Computed values

In the lab, TiO2 (phase not stated) shows a shear modulus of 113 GPa (polycrystal, 298 K). In the lab, TiO2 (rutile, P42/mnm) shows a Young's modulus of 293 GPa. r2SCAN predicts that ramsdellite-type TiO<sub>2</sub> has a modulus of elasticity in shear of 60 GPa and a modulus of elasticity in tension of 147 GPa.
r²SCAN+rVV10 predicts that CaSnBi2 (I-42d) has a cell volume per atom of 38.6 Å3/atom.
r²SCAN, of the electrons alone, at long wavelengths predicts that SrZnSiS<sub>4</sub> (P3<sub>1</sub>) has a Δn of 0.011 and a n of 2.185.
HSE06 predicts that Ag<sub>3</sub>Ir<sub>7</sub>S<sub>12</sub> (C2/m) has a net spin moment of 0.00 μB/atom.
GW (G0W0 from r²SCAN) gives α-LiAlO<sub>2</sub> a theoretical E<sub>g</sub> of 10.18 eV.
r²SCAN, from the Fermi surface predicts that Pd<sub>2</sub>CuBe<sub>3</sub> (P4/mmm) has an average Drude plasma frequency of 7.28 eV.
Boltzmann equation in PET-MAD, on a structure that the potential relaxed and DFT didn't predicts that GaBO<sub>3</sub> (R-3c) (temperature: 300) has an average phonon thermal conductivity at 300 K from Boltzmann transport with an ML potential of 15.39 W/mK, a lattice contribution to the thermal conductivity at 300 K, maximum over all directions (Boltzmann transport, machine-learnt potential) of 16.27 W/mK, a LTC in the most thermally resistive direction at 300 K from the phonon Boltzmann equation with MLIP force constants of 14.95 W/mK, a highest-to-lowest directional ratio of lattice thermal conductivity κ<sub>l</sub> at 300 K obtained by solving the BTE with a machine learning potential (MLP) of 1.09, an average lattice thermal conductivity without isotope scattering at 300 K from the Boltzmann transport equation with a machine-learned interatomic potential of 15.69 W/mK and a MLIP-predicted mean relative line width of the phonon modes at 300 K from the Peierls-Boltzmann equation of 1.17 %.
ensemble Monte Carlo (on r²SCAN's valleys corrected by HSE06) predicts that Cd3InAsSe2S (Pmm2) (bands: hse06, direction: fastest, kelvin: 300, field: 100, length: 50) has an electron peak velocity v<sub>peak</sub> of 2.07 10⁷ cm/s, a field strength at which the electron drift velocity rises to 90% of its maximum of 14 kV/cm, an electric field at peak electron drift velocity of 18 kV/cm, an electron drift velocity reduction from E<sub>peak</sub> to 2E_peak of 31 %, a mean electron velocity over the first 50 nm of travel (E = 100 kV/cm) of 4.42 10⁷ cm/s and an electron drift mobility in the field direction from Monte Carlo simulation of 1700 cm²/Vs.
r²SCAN+rVV10 gives Ca<sub>3</sub>SiO<sub>4</sub>I<sub>2</sub> (P-1) a modulus of elasticity in shear of 13 GPa and a modulus of elasticity in tension of 34 GPa.
r2SCAN gives Mg<sub>3</sub>InB<sub>2</sub> (P3m1) a cell volume per atom of 15.8 Å3/atom.
TASK predicts that CdZnSiSe4 (I-4) has a theoretical offset of the lowest direct gap above the band gap from the TASK meta-GGA of 0.00 eV.
r2SCAN predicts that BS (C2/m) (carriers: electrons, per-atom: 0.05) has a r2SCAN superconducting T<sub>c</sub> for n-type doping of 0.05 electrons/atom of 16.2 K, an anisotropic T<sub>c</sub> at a doping of 0.05 electrons per atom (r2SCAN) of 16.1 K, an electron-phonon coupling strength calculated with r2SCAN for 0.05 added electrons per atom of 0.70 and an Allen-Dynes logarithmic average frequency ω<sub>ln</sub> for n-type doping of 0.05 carriers per atom, calculated with r2SCAN of 42.0 meV.